DFT results

| Crystal | Symmetry | Theory | Remark | Result |
|---|---|---|---|---|
| V<sub>3</sub>Mn<sub>2</sub>ReCo<sub>3</sub>Pt<sub>3</sub> | P-1, no. 2 | optPBE-vdW | doubtful | net magnetic moment μ 0.26 μB/atom |
| Ag<sub>12</sub>In<sub>3</sub>Sn | Im-3m, no. 229 | GGA-PBEsol | - | formation energy from the elements -0.05 eV/atom |